{"formula": "Mn₄CrF₁₀", "sg": "R-3m", "xc": "r²SCAN+U", "conduction-band density-of-states effective mass [m_e]": 0.55, "NC (300 K) [per cm³]": 1e+19, "ΔE to next CB (same spin) [eV]": 0.12, "hole effective mass [m_e]": 4.9, "mdh* [m_e]": 7.8, "300 K effective density of valence-band states NV [per cm³]": 5.5e+20}